First-principles data

(101) face of alpha-cristobalite SiO$_{2}$ carrying 4.9 hydroxyls per square nanometre as single silanols, Ta atom (in C6H18N3Ta; bonded to 3 N, and to O of the surface) of the adsorbed product of the step O-Ta(NMe2)4* + H → O-Ta(NMe2)3* + HNMe2 (earlier: Ta(NMe2)5 binds at O-H and loses NMe2 as HNMe2), coverage 0.61 per nm² / HSE06 ΔSCF on r²SCAN+rVV10 geometries (remark: its lab check passed, but had no case like this; its calibration, in a metal, may not carry over; the product may have lower forms; about the mean of a spin-split line; less sure for a transition metal in a compound) / Ta 4f7/2 core-level binding energy (CLBE, from the surface's pre-adsorption vacuum level, aligned to one measured peak): 29.57 eV
Si(111) surface with each outermost Si atom capped by one H atom, Ta atom (bonded to 5 F and H) of intact adsorbed TaF5, coverage 0.87 per nm² / r²SCAN ΔSCF on r²SCAN+rVV10 geometries (remark: its lab check passed, but had no case like this; its calibration, in a metal, may not carry over; less sure, as electrons probably drifted into a level that the hole pulls down; less sure for a transition metal in a compound) / Ta 4f7/2 core-level binding energy (CLBE, from the surface's pre-adsorption vacuum level, aligned to one measured peak): 33.36 eV
structurally distorted (100)-oriented cubic TaN with a bare surface, surface Ta atom (bonded to 5 N and H, and to C of the adsorbate; 0.6 Å below the adsorbate-free surface's top heavy atom; one of 2 alike) beside intact adsorbed AlEt3, coverage 0.65 per nm² / RPBE ΔSCF on r²SCAN+rVV10 geometries (remark: its lab check passed, but had no case like this; the thin slab distorts; the surface is metastable, as it has a lower form; the slab is probably too thin, so it may be 0.4 eV off; its calibration, in a metal, may not carry over) / Ta 4f7/2 BE (vs. E$_{F}$, one-point calibration to experiment): 23.74 eV
bare Ta(110), surface Ta atom (bonded to 10 Ta, and to O and C of the adsorbate; 0.1 Å above the adsorbate-free surface's top heavy atom; one of 5 alike) beside the adsorbed product of the step Mo(CO)6 → Mo(CO)5* + CO*, coverage 0.81 per nm² / RPBE ΔSCF on r²SCAN+rVV10 geometries (remark: its lab check passed, but had no case like this; the product may have lower forms) / Ta 4f7/2 BE (vs. E$_{F}$, one-point calibration to experiment): 22.25 eV / Ta 4f7/2 CLS relative to the substrate component: 0.68 eV